DFT results

* Cr5Ru3 (Cmmm): PBEsol net spin moment 0.01 μB per atom
* monoclinic NiRh7Pd2 (#5), (001) in-plane biaxial strain of +0.8%: r2SCAN net spin moment 0.31 μB per atom
* hexagonal PuIr3B2 (#191), (0001) in-plane biaxial strain of +0.8%: MGGAC net spin moment 0.87 μB per atom
* tetragonal Ti2Mn2Pt2AlGe (#115): optB86b-vdW net spin moment 0.09 μB per atom
* MgMnF6 (Fm-3m), spins up-up-down-down: optPBE-vdW net spin moment 0.00 μB per atom
* tetragonal ordered MnIn0.5Ga0.5 (#123): PBEsol net spin moment 1.31 μB per atom
* Ba2RuFeSe6 (Fm-3m): WC net spin moment 0.49 μB per atom
* rhombohedral Li2ReO3 (#167): r2SCAN (remark: not the ground state) net spin moment 0.50 μB per atom
* tetragonal Ti2Co3Al (#123): TM net spin moment 0.35 μB per atom
* orthorhombic Sr2Cr3O5 (#65): LDA net spin moment 1.04 μB per atom
* tetragonal Fe6GaCd (#123), with the lattice vectors of Fe6GaIn: PBEsol net spin moment 1.79 μB per atom
* orthorhombic UAs2 (#62), (100) in-plane biaxial strain of +1.2%: HSE06 net spin moment 0.67 μB per atom